Q: What does BLYP give for the (1 0 0) face of tetragonal Au1 Si2 Y2 [P4/mbm] (film 10.2 angstroms in thickness)?
A: The N(E) within ~0.2 eV of E_F is 0.556 states/eV per atom.